Simulation summary

DFT (r2SCAN) predicts that Pt7W (Fm-3m) has a bulk modulus of 287 GPa.